First-principles data

Compound & Symmetry & Case & Functional & Mean distance from N to 3 Zn neighbours (for the defect's N) [Å] \\
\hline
wurtzite zinc oxide & P6$_{3}$mc, #186 & ($\mathrm{Zn_{i}}$ + $\mathrm{N_{O}}$) complex, charge +1, C1 symmetry & PBEsol at r2SCAN's lattice & 1.956 \\